Computed values

| compound | space group | theory | largest single-site spin moment (m_max) [μB] |
|---|---|---|---|
| Sr2MnSi2O8 | P4bm | PBE+U | 2.900 |